DFT results

compound, space group, case, theory, remark, result
MgTi3Ni4, "R-3m, #166", (0001)-oriented surface, "PET-MAD, on structures that it relaxed and DFT didn't", "on the Ni side of (0001), with the saddle 2.41 eV below the gas", "barrier to splitting gaseous N2 by a learned potential, which relaxed the structures 0.00 eV"
tetragonal BaNi2As2, -, -, DFT-r2SCAN, -, volume 20.1 Å³/atom
Fe2P-type Pt2Ge, P-62m, -, optB86b-vdW, -, magnetic moment 0.00 μB/atom
TlBa8Cr7F40, P1, -, r²SCAN+U, -, density 5.07 g/cm³
BeGeSb2, "I-42d, #122", (116)-oriented surface, DFT-r2SCAN, -, surface energy 0.73 J/m2
ZrCuGa2, "P4/mmm, #123", -, "RPA on RPBE's orbitals, for r²SCAN's lowest face", -, surface energy by the RPA 1.87 J/m²
kesterite-type Ag2ZnGeS4, -, "neutral vacant Ag site, Ag-rich", DFT-r2SCAN, -, formation energy 1.00 eV
ThCu3, "P6_3/mmc, #194", -, DFT-r2SCAN, -, magnetic moment 0.00 μB/atom